DFT results

compound & space group & case & theory & remark & electron effective mass m* [m_e] \\
\hline
hafnium zirconium tin sulfide (HfZrSn$_{2}$S$_{8}$) & I-4m2 & - & r2SCAN+D3(BJ)-ATM & doubtful & 0.18 \\
calcium magnesium molybdenum oxide (Ca$_{3}$MgMo$_{4}$O$_{16}$) & C2 & - & r2SCAN meta-GGA & doubtful & 5.18 \\
Li$_{2}$SrAsH & Cmcm & - & r2SCAN meta-GGA & - & 0.79 \\
MgCdSSe & Cm & - & r2SCAN+D4 & - & 0.20 \\
Cu$_{4}$Ge$_{2}$Te$_{3}$Se$_{3}$ & P1 & - & HLE16 & - & 0.11 \\
SiP & R3m & - & rVV10 & doubtful: the gap is so narrow that the bands may be inverted & 0.30 \\
Au$_{2}$BrI & P4$_{2}$cm & two-dimensional crystal, 4 layers & rVV10 & - & 1.17 \\
CdGa2GeN4 & I-42m & - & BLYP+D3 & - & 0.11 \\
Sn$_{2}$PtS$_{4}$Se$_{2}$ & Cm & two-dimensional crystal, 1 layer & rVV10 & - & 0.84 \\
RbLiH$_{2}$Br$_{3}$Cl & P1 & - & DFT (PBEsol) & - & 0.39 \\
SrCaMg$_{4}$As$_{2}$P$_{2}$ & Cmmm & - & DFT (PBEsol) & doubtful: the gap is so narrow that the bands may be inverted & 0.26 \\
La$_{3}$AlGa$_{4}$SnO$_{14}$ & P3 & - & DFT (PBEsol) & - & 0.42 \\
gold iodide (AuI) & C2/m & - & PBEsol+D3(BJ) & - & 0.29 \\
Li3PSSe3 & Cm & - & vdW-DF-cx & doubtful & 1.07 \\
Ga$_{2}$BN$_{2}$As & Imm2 & - & MVS & - & 0.33 \\
SrAu$_{2}$SiSe$_{4}$ & I222 & - & DFT (PBEsol) & - & 0.24 \\
lead oxide (Pb$_{3}$O$_{4}$) & P2$_{1}$/c & - & rev-vdW-DF2 & - & 1.19 \\
potassium hafnium oxide (KHfO$_{3}$) & C2/c & - & DFT (PBEsol) & - & 1.73 \\
MgHgZn$_{2}$Te$_{2}$Se$_{2}$ & P1 & - & r2SCAN meta-GGA & - & 0.12 \\
Al$_{4}$Te$_{5}$S & Cm & - & r2SCAN meta-GGA & - & 0.37 \\
Mo2O2Br3Cl5 & P1 & - & rev-vdW-DF2 & - & 1.25 \\
HfZrSSe$_{3}$ & Cm & - & rVV10 & doubtful & 0.55 \\
potassium strontium bismuth oxide (KSr$_{2}$BiO$_{5}$) & Immm & - & r2SCAN meta-GGA & - & 0.58 \\
Ge$_{3}$S$_{2}$I$_{2}$ & C2/m & - & rVV10 & doubtful & 0.21 \\